compound, symmetry, case, method, remark, result
a single Au adatom at an A step (with a square microfacet) of Zr(0001), -, -, transition-state theory on RPBE with PBEsol's prefactor, the same calculation in r2SCAN+rVV10 missed its lab check on barriers; the program warned about an electronic state; the slab's magnetism may be an artefact, rate per path of descending the step by a hop (25 °C) 4e+06 s⁻¹; rate per path of descending the step by a hop (100 °C) 5.2e+07 s⁻¹; rate per path of descending the step by a hop (250 °C) 9.9e+08 s⁻¹; rate per path of descending the step by a hop (400 °C) 5.1e+09 s⁻¹
clean Mo(100) surface after addition of 2.5 F/nm², -, "recoil ejection of MoF from the surface, kick along the outward normal to the group MoF as a whole with ligands that it shared with its neighbours, which has 9 Mo-Mo and 1 F-Mo bonds to the surface and whose Mo lies 1.67 Å below the highest atom, 0.79 nm² cell at 0 K", PBEsol on r2SCAN geometries, the same calculation in r2SCAN missed its lab check on differences between elements' cohesive energies, frozen-atom removal energy (to take neutral MoF far away with every atom frozen) 8.76 eV
amorphous oxide with a metal composition of In:Ga:Zn = 2:1:3, -, "O atom (bonded to 3 In and 1 Ga at 1.91 to 2.30 Å), defect-free, quenched sample 6", LAK on r2SCAN geometries, such values missed their lab check; a learned potential made the glass, quadrupole coupling C_Q of ¹⁷O 2.89 MHz
diamond cubic Si, #227, "(Au_Si + Feᵢ) complex, charge -1, spin 2, about Cs symmetry, nucleus: Si with 3 Si at 2.33 to 2.34 Å, 1 Au at 2.41 Å and 1 Fe at 2.88 Å, 2.88 Å from the atom with the most spin", DFT-HSE06, the ground state is unsure; the isotropic part lacks core polarization, isotropic ²⁹Si hyperfine coupling a -11.4 MHz; axial ²⁹Si hyperfine coupling b (A∥ = a + 2b) -0.68 MHz